Computed values

Crystal & Symmetry & System & Theory & Result \\
\hline
ordered In$_{0.25}$Ga$_{0.25}$Al$_{0.5}$P$_{0.5}$Sb$_{0.5}$ & #3 & - & HSE06 & computed electronic band gap 0.95 eV \\
RuHf$_2$N & #71 & - & LDA & density of states within about 0.2 eV of the Fermi energy 0.810 states/eV per atom; Fermi-surface average of v$_F$ 2.881 10⁵ m/s \\
GaB$_2$N$_2$P & #119 & under biaxial strain of -1% in the (110) plane & r2SCAN & total energy per atom referenced to zero strain 2.885 meV per atom; average in-plane stress (tensile positive) -4.619 GPa \\
V$_2$LuLaO$_8$ & #119 & under biaxial strain of +0.5% in the (001) plane & HSE06 & V/N 14.1 Å³/atom \\